Pr4GaSe3 (space group R-3m), spin-orbit: if heavy / linear response in r2SCAN / EPC constant λ: 0.53
Sc2RuCd (space group P4/mmm) / linear response in r2SCAN / EPC constant λ: 0.28
HfTi2N3 (space group Immm) / linear response in r2SCAN / EPC constant λ: 0.81
Sc5Rh15B (space group #123) / linear response in r2SCAN / EPC constant λ: 0.48